Calculated properties

With GAM, we obtain for BiCuO₂ [R-3m, #166] a m_e* of 0.46 m₀. Calculations on W₂MoSe₆ [P-6m2, #187] (at 1 GPa) with HSE06+D3 yield a computed band gap E_g of 1.5 eV. With rev-vdW-DF2, we obtain for GaB₃N₃P [Imm2, #44] (remark: doubtful) a density of electronic states g(E) within roughly 0.2 eV on either side of the Fermi level of 0.303 states/eV per atom. When UBiTe (P4/nmm) is measured, a = 4.434, c = 9.157 Å (ZrSiS type). Calculations on UBiTe [P4/nmm, #129] with DFT-PBEsol yield a length of lattice vector a of 4.343 angstrom, a lattice constant c of 8.924 angstrom, a ρ of 11.34 g/cm^3, a mean nearest-neighbour (NN) spacing of 3.113 angstrom, a d_min(Te–first shell) of 3.134 angstrom and a longest Te bond length in the first coordination shell of 3.148 angstrom. With hybrid DFT (HSE06), we obtain for CsRb₃Mg₂Sn₂ [Pm, #6] a computed band gap E_g of 0.6 eV. With PET-OMat-S (machine-learned potential), we obtain for Nb₄Mo₃Ru₂ [P-3m1, #164] a lowest zone-center optical phonon frequency (negative if imaginary) of 120.5 cm-1. With DFT-PBEsol, we obtain for Sc₃CoZn₂ [P4/mmm, #123] a spin polarization near the Fermi level of 2.72 %. Calculations on SrPdFeAs₂ [F222, #22] (+1.6% uniaxial strain along [001]) with DFT (r2SCAN) yield a density of electronic states g(E) within roughly 0.4 eV on either side of the Fermi level of 0.511 states/eV per atom, a maximum atom-resolved spin moment of 2.913 μB, a ΔE vs. the undeformed cell of 0.451 meV per atom and an applied uniaxial stress (σ > 0 for tension) of 0.519 GPa. With r2SCAN-L, we obtain for Gd2CN2O2 [P-3m1] a maximum atom-resolved spin moment of 6.737 μB. With MACE-MPA-0 (machine-learned potential), we obtain for CsBe₄As₃ [P4/mmm, #123] (remark: without LO-TO splitting) a highest Γ-point phonon frequency of 526 cm-1. Calculations on MgZn₃SeTe₃ [Amm2, #38] with MS2 (remark: doubtful: it includes the strain energy of another functional's geometry) yield a ΔE_f of -0.5 eV atom⁻¹. With DFT (r2SCAN), we obtain for VFeCoRh [Pmmm, #47] (remark: doubtful) a ΔE_f of -0.2 eV atom⁻¹.